DFT results

NiSi (Pnma, no. 62), I interstitial (Iᵢ), I_Si plus the kicked-out Si atom, p_HI = p_H₂ = 1 bar, competing compounds not considered by RPBE on rescaled r2SCAN geometries (remark: not checked against measurements; the lowest interstitial has a host atom off its site, which may take a high barrier to reach; the small cell strains the interstitial, raising its energy) → common logarithm of the equilibrium I-to-host atom ratio in solid solution at 100 °C -94.8, common logarithm of the equilibrium I-to-host atom ratio in solid solution at 400 °C -54.9, common logarithm of the equilibrium I-to-host atom ratio in solid solution at 800 °C -36.3
Ni₃Si (Pm3̄m, no. 221), I interstitial (Iᵢ), host Si forced off its site and replaced there by I, exposed to 1 bar I2 gas, compound formation suppressed by r²SCAN (remark: not checked against measurements; the lowest interstitial has a host atom off its site, which may take a high barrier to reach; the whole cell distorts with the interstitial, so it may depend much on the cell's size; the small cell strains the interstitial, raising its energy) → common logarithm of the equilibrium I-to-host atom ratio in solid solution at 100 °C -110.8, common logarithm of the equilibrium I-to-host atom ratio in solid solution at 400 °C -63.0, common logarithm of the equilibrium I-to-host atom ratio in solid solution at 800 °C -40.8